crystal	space group	system	functional	remark	net moment [μB/atom]
monoclinic Co8Ti	C2/m	-	DFT-PBEsol	-	1.16
CeTeCl	-	(001) film, about 8 Å thick	HSE12s	-	0.33
cerous sulfide	-	thin (001)-oriented layer, t ≈ 8 Å, outermost S atoms replaced with Te	DFT-r2SCAN	-	0.40
tetragonal Ni2PtCo3Fe4	P4mm	(110) face, 6.0 Å thick film	DFT-PBEsol	-	1.83
orthorhombic Ag7Co	Fmmm	-	DFT-PBEsol	-	0.21
RuFeIrSi	F-43m	(110) surface, 6.2 Å film	DFT-HSE06	-	1.09
tetragonal Fe2MnB	I-4	(110) face, 11.8 Å thick film	DFT-PBEsol	doubtful	0.63
tetragonal Ni4Pd3Pt	I4/mmm	-	DFT-r2SCAN	-	0.63